First-principles data

1. Ba<sub>4</sub>TiRu<sub>3</sub>O<sub>12</sub> (R-3m, rhombohedral): AM05 DOS near E<sub>F</sub> (about ±0.4 eV) 0.471 states/eV per atom, near-E<sub>F</sub> spin polarization -12.00 %, largest local magnetic moment (spin contribution) 0.684 μB
2. CoPd3 (P4/nmm): PBEsol+SOC total magnetic moment per atom 0.59 μB per atom [measured: CoPd3 (phase not stated): saturation moment per atom = 0.84 μB]
3. Mg6Rh2Pt (P-3m1), -1% biaxial strain in the (0001) plane: PET-OMAD-S (machine-learned potential) ΔE vs. the undeformed cell 2.070 meV atom⁻¹, average in-plane normal stress (+ tensile, − compressive) -2.034 GPa
4. PbAs<sub>2</sub>S<sub>4</sub> (R-3m, rhombohedral): rev-vdW-DF2 C<sub>13</sub> 23.83 GPa, C<sub>33</sub> 48.41 GPa, C<sub>44</sub> 28.08 GPa, polycrystalline Poisson's ratio ν (Hill average) 0.236
5. NiAsO<sub>2</sub> (P1, triclinic), AFM, alternating (110) planes: DFT-HSE06 total magnetic moment per atom 0.00 μB per atom
6. La<sub>2</sub>CuAu<sub>3</sub>Sn<sub>4</sub> (P-4m2, tetragonal), (110) plane strained biaxially by -1.6%: DFT-r2SCAN volume 23.5 Å³ per atom
7. SiSe<sub>2</sub> (C2/c, monoclinic): DFT-HSE06 calculated smallest valence-to-conduction band gap at the same k-point 1.750 eV
8. TiSiO4 (Cmmm): DFT-PBEsol unit-cell parameter a 6.239 Å, unit cell dimension b 6.294 Å, lattice parameter c 2.786 Å, ρ 4.249 g/cc, avg. NN distance r<sub>NN</sub> 1.826 Å